DFT results

Calculations on PbCdAsSb [Cc] with r2SCAN+rVV10 yield a D(E) averaged from about 0.2 eV below to about 0.2 eV above E_F of 0.062 states/eV per atom.
Calculations on ZnZr3 [Cmcm] (on the lattice of MgZr3) with r2SCAN yield a D(E) averaged from about 0.2 eV below to about 0.2 eV above E_F of 1.297 states/eV per atom.
Calculations on MnVNb₂ [Fm-3m] with r2SCAN yield a D(E) averaged from about 0.2 eV below to about 0.2 eV above E_F of 1.056 states/eV per atom and a ⟨v_F⟩ of 4.291 10⁵ m/s.
With PBEsol, we obtain for Ni5Ag [P4/mmm] (on the lattice of Pd5Ag) (remark: doubtful: a control may not isolate what it is meant to, or may not be quite as described) a D(E) averaged from about 0.2 eV below to about 0.2 eV above E_F of 1.717 states/eV per atom, a DOS spin polarization near E_F of -78.80 % and a maximum site-projected spin moment of 0.728 μB.
Calculations on Ge₃S₂SeTe₃ [R3] with rVV10 yield a D(E) averaged from about 0.2 eV below to about 0.2 eV above E_F of 0.489 states/eV per atom.
With r2SCAN, we obtain for Pd₃La₂ [Immm] a D(E) averaged from about 0.2 eV below to about 0.2 eV above E_F of 0.669 states/eV per atom, a G_VRH of 13.71 GPa, an aggregate Young's modulus Y (VRH) of 39.14 GPa, a Poisson's ratio ν_H in the Hill approximation of 0.428, a longitudinal sound velocity v_l (polycrystalline) of 3.509 km s⁻¹ and a transverse elastic wave velocity in the polycrystal of 1.248 km s⁻¹.
Calculations on NiVC [P-62m] with HSE06 yield a D(E) averaged from about 0.2 eV below to about 0.2 eV above E_F of 0.110 states/eV per atom, a DOS spin polarization near E_F of 12.47 % and a maximum site-projected spin moment of 1.040 μB.
With TM, we obtain for TaB [Cmcm] (+0.8% biaxial strain in the (001) plane) a D(E) averaged from about 0.2 eV below to about 0.2 eV above E_F of 0.218 states/eV per atom, a ⟨v_F⟩ of 6.458 10⁵ m/s, a strain energy per atom of 2.700 meV atom⁻¹ and an average in-plane stress (σ_xx + σ_yy)/2 (tensile > 0) of 4.838 GPa.
With HSE06, we obtain for Ca3Al4Sn2 [P-62m] (remark: doubtful) a D(E) averaged from about 0.2 eV below to about 0.2 eV above E_F of 0.266 states/eV per atom.
With r2SCAN, we obtain for RuW₂Mo₃ [P4/mmm] a D(E) averaged from about 0.2 eV below to about 0.2 eV above E_F of 0.922 states/eV per atom, a Drude ħω_p (rms average over x, y and z) of 5.341 eV, a bare in-plane plasma frequency ω_p,ab of 5.577 eV, an intraband plasma frequency ω_p (E ∥ c) of 4.835 eV, a direction-averaged ρλ of 8.018 10⁻¹⁶ Ω m² and a basal-plane ρλ of 7.094 10⁻¹⁶ Ω m².
With PBEsol, we obtain for SnCuY [P6₃mc] (using the YAuSn cell parameters) a D(E) averaged from about 0.2 eV below to about 0.2 eV above E_F of 0.164 states/eV per atom.
With LDA, we obtain for Nb₄VN₅ [P-6m2] a D(E) averaged from about 0.2 eV below to about 0.2 eV above E_F of 0.152 states/eV per atom.
Calculations on PtTa [Cmcm] ((010) biaxial strain, ε = +1.5%) with LDA yield a D(E) averaged from about 0.2 eV below to about 0.2 eV above E_F of 0.856 states/eV per atom and a ⟨v_F⟩ of 3.307 10⁵ m/s.
With LDA, we obtain for ScYSb [P4/nmm] a D(E) averaged from about 0.2 eV below to about 0.2 eV above E_F of 0.836 states/eV per atom.
With LDA, we obtain for RuV₃ [Immm] a D(E) averaged from about 0.2 eV below to about 0.2 eV above E_F of 0.628 states/eV per atom and a ⟨v_F⟩ of 4.596 10⁵ m/s.
With rev-vdW-DF2+U, we obtain for Fe₂ErSi₂ [I4/mmm] ((001) biaxial strain, ε = -2%) (remark: doubtful) a D(E) averaged from about 0.2 eV below to about 0.2 eV above E_F of 0.972 states/eV per atom.
Calculations on Ag₂Pt₄Mg₂B [I4/mmm] with SCAN yield a D(E) averaged from about 0.2 eV below to about 0.2 eV above E_F of 0.239 states/eV per atom.
Calculations on Ga₂ScLa [P4/mmm] (ε_[001] = +0.5%, uniaxial) with r2SCAN+SOC yield a D(E) averaged from about 0.2 eV below to about 0.2 eV above E_F of 0.559 states/eV per atom, a ⟨v_F⟩ of 4.104 10⁵ m/s, a strain energy per atom of 0.132 meV atom⁻¹ and a σ_uniaxial (tensile > 0) of 0.442 GPa.
With r2SCAN+D3(BJ)-ATM, we obtain for Ti₂VSe₆ [R-3] a D(E) averaged from about 0.2 eV below to about 0.2 eV above E_F of 0.411 states/eV per atom, a DOS spin polarization near E_F of 70.14 % and a maximum site-projected spin moment of 1.404 μB.
Calculations on LaHgS2 [Pmma] with r2SCAN+SOC yield a D(E) averaged from about 0.2 eV below to about 0.2 eV above E_F of 0.601 states/eV per atom.
With rVV10, we obtain for Hf2TiN [Immm] a D(E) averaged from about 0.2 eV below to about 0.2 eV above E_F of 0.608 states/eV per atom and a ⟨v_F⟩ of 3.274 10⁵ m/s.
Calculations on ZnNbSc₂ [P4/mmm] ((100)-plane biaxial strain: -3.6%, cell clamped out of plane) with TPSS yield a D(E) averaged from about 0.2 eV below to about 0.2 eV above E_F of 0.854 states/eV per atom and a ⟨v_F⟩ of 3.096 10⁵ m/s.
With PBEsol, we obtain for RhReZr₂ [P4/mmm] a D(E) averaged from about 0.2 eV below to about 0.2 eV above E_F of 0.294 states/eV per atom, a G_VRH of 79.32 GPa, an aggregate Young's modulus Y (VRH) of 209.7 GPa, a stiffness matrix element C11 of 333.7 GPa, a stiffness matrix element C12 of 138.4 GPa and a stiffness matrix element C13 of 124.5 GPa.
With optB88-vdW, we obtain for BaPtGa [P4/nmm] a D(E) averaged from about 0.2 eV below to about 0.2 eV above E_F of 0.740 states/eV per atom.
Calculations on 1T-TaSe2 [P-3m1] (+1.6% uniaxial strain along [11-20]) with r2SCAN+rVV10 yield a D(E) averaged from about 0.2 eV below to about 0.2 eV above E_F of 0.543 states/eV per atom, a ⟨v_F⟩ of 5.051 10⁵ m/s, a strain energy per atom of 2.229 meV atom⁻¹ and a σ_uniaxial (tensile > 0) of 1.973 GPa.
With PBEsol+SOC, we obtain for NiAuO₂ [P6₃/mmc] (using the AuRhO₂ cell parameters) a D(E) averaged from about 0.2 eV below to about 0.2 eV above E_F of 0.557 states/eV per atom, a maximum site-projected spin moment of 0.833 μB and a maximum absolute site-resolved orbital moment m_orb of 0.080 μB.
Calculations on La₃CAs [Pm-3m] with LDA yield a D(E) averaged from about 0.2 eV below to about 0.2 eV above E_F of 0.650 states/eV per atom, a G_VRH of 37.62 GPa, an aggregate Young's modulus Y (VRH) of 96.05 GPa, a stiffness matrix element C11 of 147.3 GPa, a stiffness matrix element C12 of 33.75 GPa and a stiffness matrix element C44 of 28.41 GPa.
With HSE06, we obtain for GaZn₂La₃ [P4/mmm] ((100)-plane biaxial strain: +1.5%, cell clamped out of plane) a D(E) averaged from about 0.2 eV below to about 0.2 eV above E_F of 0.906 states/eV per atom, a strain energy per atom of 3.904 meV atom⁻¹ and an average in-plane stress (σ_xx + σ_yy)/2 (tensile > 0) of 1.525 GPa.
Calculations on zinc blende CoN with PBEsol yield a D(E) averaged from about 0.2 eV below to about 0.2 eV above E_F of 0.709 states/eV per atom and a ⟨v_F⟩ of 5.041 10⁵ m/s.
With r2SCAN, we obtain for InNiAu₂Cu [P3m1] (using the CuAu₂AgIn cell parameters) a D(E) averaged from about 0.2 eV below to about 0.2 eV above E_F of 0.588 states/eV per atom.
Calculations on InSc₃O [Pmmm] with r2SCAN yield a D(E) averaged from about 0.2 eV below to about 0.2 eV above E_F of 0.548 states/eV per atom, a Drude ħω_p (rms average over x, y and z) of 3.213 eV and a direction-averaged ρλ of 18.30 10⁻¹⁶ Ω m².
Calculations on YMg₂Si₂ [P4/mmm] ((001) biaxial strain, ε = -0.8%) with PBEsol yield a D(E) averaged from about 0.2 eV below to about 0.2 eV above E_F of 0.372 states/eV per atom, a strain energy per atom of 1.257 meV atom⁻¹ and an average in-plane stress (σ_xx + σ_yy)/2 (tensile > 0) of -1.270 GPa.